Computed values

A Pt_Ir center in La2MnIr3 (R-3m) (on 1 of 12 sublattice sites) was studied in r2SCAN meta-GGA, where its ΔE_sub equals -0.66 eV.
A Pb_In center (site 1 of 3) in La2RhIn8 (Cmmm) (on 1 of 24 sublattice sites) was studied in DFT (PBEsol), where its ΔE_sub equals 0.02 eV.
Hf substituting for Sr in SrCoGa5 (P4/mmm) (1 in 4) was studied in r²SCAN+SOC, where its ΔE_sub equals -1.15 eV.
In substituting for Sb in Zr6VSb2 (P31m) (1 in 6) was studied in DFT-LDA (remark: doubtful: it includes the strain energy of another functional's geometry), where its ΔE_sub equals 1.38 eV.